Computed values

Compound & Symmetry & Case & Functional & Remark & Result \\
\hline
LuLi4Ag & P6/mmm & - & r²SCAN & - & atomic volume 19 Å3/atom \\
Nb2W & I4/mmm & (001) surface, 9.7 Å film & PBEsol+DMFT & - & calculated E$_{gap}$ 0.0 eV \\
HgZn4S3Se2 & Imm2 & (100) surface, 3.9 Å film & PET-MAD-S 1.6+D3(BJ) (machine-learned potential) & - & surface energy 0.5 J/m² \\
AsP$_{3}$ & R3m & neutral arsenic vacancy defect, supercell of 64 atoms, under arsenic-rich conditions & SevenNet-0 (machine-learned potential) & doubtful: it includes the strain energy of another functional's geometry & ΔE$_{f}$ 1.5 eV \\